DFT results

HSE06 ΔSCF on r²SCAN+rVV10 geometries gives a surface O atom (bonded to H and 3 Hf; 3.4 Å below the adsorbate-free surface's top heavy atom) beside reacted HF (split into F (on Hf) and H (on O)) on amorphous HfO2 with 6.7 F per nm² (coverage 0.84 per nm²) (remark: its lab check passed, but had no case like this; one small patch, and a learned potential made the glass; the surface is metastable, as it has a lower form; other products may be lower) an E_B(O 1s) (adsorbate-free surface E_vac = 0, calibrated to one experimental line) of 538.04 eV and an O 1s core-level shift with respect to the substrate line of 2.41 eV. HSE06-D3(BJ)//r²SCAN+rVV10 predicts that the reaction Hf* + F* + Htfac(g) → Hf(tfac)* + HF(g) (tfac = trifluoroacetylacetonate) at a top Hf atom (originally bonded to 6 F; already out on the surface, 6.3 Å from its lattice site) on fluorinated (-111) facet of m-HfO2 carrying 18.3 F per square nanometre (in a rebuilt form of the surface, 1.31 nm² cell) (remark: not checked against measurements; the surface has many rebuilt forms, and lower ones may exist; the surface is metastable, as it has a lower form) has a ligand uptake energy (negative = exothermic) of -1.04 eV.